Computed values

With RPBE on rescaled r²SCAN geometries, we obtain for an additional He atom in a-WSi2 (in one cell, at the highest saddle of the easiest endless path, with nearby atoms W 1.81, Si 2.23, W 2.38 Å away, without zero-point energy) (remark: not checked against measurements; a most stable site has a host atom moved to another place, and a lower one may have been missed; for H in metallic glasses such barriers are mostly above the measured ones; a learned potential made the glass) an E_a for diffusion of 2.36 eV.